With harmonic transition-state theory on optB88-vdW//rev-vdW-DF2, we obtain for dissociation of adsorbed MoF5 into MoF4* and F* on Si-terminated MoSi2(112) (tetragonal phase) bearing 6.5 CH3 per nm² (1.24 nm² cell) (remark: the same calculation in rev-vdW-DF2 missed its lab check on clean surfaces' barriers; the surface itself rearranges; the layer rearranges into a higher form than its reference, and a lower one may exist; the layer has a lower arrangement that the search missed; the saddle has no imaginary mode on a rigid slab; may include a further rebuilding of the surface; may be too fast, as any rise to the separated fragments isn't counted) a log10 k_fwd (s⁻¹) at 200 °C of 9.3, a log10 k_fwd (s⁻¹) at 300 °C of 9.8 and a log10 k_fwd (s⁻¹) at 400 °C of 10.2. With RPBE//r2SCAN+rVV10, we obtain for the reaction Sn* + F* + HNMe2(g) → Sn(NMe2)* + HF(g) at a top Sn atom (originally bonded to 5 O and 1 F) on fluorinated rutile SnO2(110), with 9.3 F per nm² (1.29 nm² cell) (remark: not checked against measurements; a ligand is more a radical than an anion; electrons also move or pair; its electronic state is in doubt; sensitive to the slab's thickness) an energy change on ligand uptake of 0.08 eV. Calculations on the gas-phase abstraction pathway from Al(CH3)3 + Br to Al(CH2)(CH3)2 + HBr with collision-limit rate theory on r2SCAN-D4//ωB97X-D3(BJ) (remark: no saddle was found, and the real rate may be far lower; the pair may be trapped as a complex) yield an upper bound on log10(k_∞/cm³ molecule⁻¹ s⁻¹) at 100 °C of -11.8, an upper bound on log10(k_∞/cm³ molecule⁻¹ s⁻¹) at 200 °C of -10.8, an upper bound on log10(k_∞/cm³ molecule⁻¹ s⁻¹) at 300 °C of -10.2 and an upper bound on log10(k_∞/cm³ molecule⁻¹ s⁻¹) at 400 °C of -9.8. Calculations on gaseous SiCl2(OtBu) (name: (tert-butoxo)dichlorosilicon) with G0W0@ωB97X-D3(BJ)//ωB97X-D3(BJ) (remark: not checked against measurements) yield an ionisation energy of occupied level 25, counted from the highest, degenerate levels grouped of 25.5 eV, an ionisation energy of occupied level 26, counted from the highest, degenerate levels grouped of 25.8 eV and an ionisation energy of occupied level 27, counted from the highest, degenerate levels grouped of 31.5 eV. With LAK on r2SCAN+rVV10 geometries, we obtain for 2H-phase WSe2 (P63/mmc) with 4.17% Zr-for-W substitution (dopant concentration 6.7×10²⁰ cm⁻³) (bulk layered crystal, periodic array of neutral dopants, at the undoped r2SCAN+rVV10 lattice, no spin-orbit coupling) (remark: the same calculation in HSE06 missed its lab check) a rigid-band m*_opt of the dopant-free host at matched hole concentration of 0.839 m_0 and a bare plasma energy for the same number of holes in the rigid bands of the undoped host of 1.49 eV. Calculations on gaseous Hf(OSiH2OSiH2OSiH2(cyclo[C(CH3)CHCHCHCH]))(MeCp)(CH3)2 with ωB97X-D3(BJ) yield a μ of 1.34 D. With r2SCAN+rVV10, we obtain for polar orthorhombic (Pca21) HfO2 with Lu on 6.25% of the cation sites and compensating vacancies on 1.56% of the O sites ((001) film at 0% biaxial strain, one quasi-random Hf30Lu2O63 cell, uniform polarization reversal through the tetragonal structure) a mean distance moved by the anions relative to the cations of 0.541 angstrom and a path-averaged dynamical charge of the anion of -1.95 e. With optB88-vdW//rev-vdW-DF2, we obtain for the reaction Ru(cymene)(tmm)* → Ru(CH2C(CH)CH2)(cymene)* + H* on Ru(0001) precovered with 1.9 tmm per nm² (1.59 nm² cell, cymene: p-cymene, tmm: trimethylenemethane) (remark: the same calculation in rev-vdW-DF2 missed its lab check on clean surfaces' barriers; the barrier may be too low, as DFT didn't follow the whole path) a forward barrier E_a,fwd, referenced to the adsorbed reactant of 0.67 eV. Calculations on one He atom in silicon-rich a-SiN:H ([H] = 13 at.%, cell composition Si52N56H16) (at one cell's bottleneck, in a ring of 4 Si and 4 N atoms, centred 1.87 Å from the nearest atom of the undisturbed glass, closest contact He to N 2.01 Å) with transition-state theory on r2SCAN+rVV10 (remark: not checked against measurements; the glass is a bond-switching model; uncertain by an order of magnitude or more; a real film may be far more permeable) yield a log_10 of the 25 °C dilute-gas permeability through that cell, expressed in mol s⁻¹ m⁻¹ Pa⁻¹ of -49.8, a log_10 of the 200 °C dilute-gas permeability through that cell, expressed in mol s⁻¹ m⁻¹ Pa⁻¹ of -36.5 and a log_10 of the 400 °C dilute-gas permeability through that cell, expressed in mol s⁻¹ m⁻¹ Pa⁻¹ of -29.7. With rev-vdW-DF2, we obtain for an ordered monolayer of the phosphonic acid C12H24F3O3P (R-PO(OH)2 → RPO3H* + ½ H2, R = 12,12,12-trifluorododecyl) on clean Ni(111) (4.81 molecules per nm², 1 per cell) a number of gauche dihedrals in the tail chains of 0 per cell, a mean number of adsorbate–substrate bonds of 2 per molecule and an avg. bond length, adsorbate O to substrate Ni of 1.98 angstrom. Calculations on an isolated Pd adatom at the A-type step (square microfacet) of Pt(111) with transition-state theory on PBEsol (remark: the same calculation in r2SCAN+rVV10 missed its lab check on barriers) yield a hop frequency per pathway for crossing the descending step at 25 °C of 3900 s⁻¹, a hop frequency per pathway for crossing the descending step at 100 °C of 220000 s⁻¹, a hop frequency per pathway for crossing the descending step at 250 °C of 2.2e+07 s⁻¹ and a hop frequency per pathway for crossing the descending step at 400 °C of 2.9e+08 s⁻¹. Calculations on a primary knock-on antimony atom in Sb2Te3 (tetradymite structure, bonded to 6 Te, 140-atom cell at 0 K, at r2SCAN+rVV10's lattice, kicked about 3° off [11-20], 43° from pointing at a bonded neighbour, on a line that passes 0.2 Å from the Sb atom 4.3 Å ahead) with r2SCAN molecular dynamics yield a maximum kinetic energy of any atom other than the PKA at a recoil energy of 6.91 eV of 1.7 eV, a maximum kinetic energy of any atom other than the PKA at a recoil energy of 7.57 eV of 1.9 eV and a maximum kinetic energy of any atom other than the PKA at a recoil energy of 8.29 eV of 2.0 eV. Calculations on a vacancy of F next to a vacancy of F in CaF2 in Fm-3m (in its lowest form at each charge) with r2SCAN meta-GGA (remark: the supercell may bias an open shell's anisotropy; not checked against measurements) yield a lowest principal elastic dipole moment at charge -1 and E_F = E_v (positive sign: defect expands the lattice) of 4.3 eV, an intermediate principal component of the defect elastic dipole in charge state -1, Fermi energy at the valence-band maximum, positive for a defect that expands the host of 4.4 eV and a largest principal elastic dipole component, q = -1, Fermi level referenced to and set at the VBM (positive sign for lattice dilation) of 5.9 eV. Calculations on interstitial C at the Σ5 (210)[001] symmetric tilt grain boundary in fcc Cu (one C atom per 0.14 nm² of boundary, pulled along its normal at 0 K with the lateral lattice held, 30-site bicrystal 3.6 Å across at its narrowest with boundaries 12 Å apart) with DFT (PBEsol) (remark: not checked against measurements; usually a few % past an instability) yield a theoretical strength σ_th (maximum normal stress in tension) of 23.0 GPa. With TASK on r2SCAN geometries, we obtain for R-3c α-Ga2O3 with 1.56% Hf_Ga (Hf concentration 6.5×10²⁰ cm⁻³) (periodic array of neutral dopants, at the undoped r2SCAN lattice, no spin-orbit coupling) (remark: the same calculation in HSE06 missed its lab check) an optical effective mass of the undoped host in the rigid-band approximation at the same electron concentration of 0.388 m_0 and an unscreened plasma energy of the undoped host in the rigid-band approximation at the same electron concentration of 1.52 eV. Calculations on S_N-doped cubic BN (F-43m) at 1.56% N-site occupancy (1.3×10^21 cm^-3) (periodic array of neutral dopants, at the undoped r2SCAN lattice, no spin-orbit coupling) with r2SCAN meta-GGA (remark: not checked against measurements) yield a VBM shift upon doping, with host-core alignment of 0.002 eV, a valence-band-edge spectral weight after doping of 99 %, a percentage contribution of sulfur to the valence band maximum (VBM) of 1.9 %, a conduction-band shift ΔE_c relative to the undoped crystal, aligned at the host cores of -0.142 eV, a spectral weight retained by the conduction band edge of 99 % and a S share of the CB edge of 4.7 %.